{"formula": "La9Pt26B10", "sg": "I4/mmm", "case": "(101) surface", "xc": "r2SCAN", "work function φ [eV]": 4.19}
{"formula": "Ba3InO", "sg": "Imma", "xc": "r2SCAN", "remark": "the magnetic order is undecided", "maximum atomic magnetic moment μ_max [μ_B]": 0.24, "μ_0M_s [T]": 0.05, "magnitude of the spin polarization at the Fermi level [%]": 40, "energy of the lowest non-ferromagnetic order relative to the ferromagnetic state [meV per magnetic atom]": 1}
{"formula": "Ti2Ru4AlSi", "sg": "P4/mmm", "xc": "r2SCAN", "volume [A^3/atom]": 13.6}
{"formula": "Al3BN4", "sg": "Pmn21", "xc": "HSE06", "computed Eg^dir [eV]": 6.04}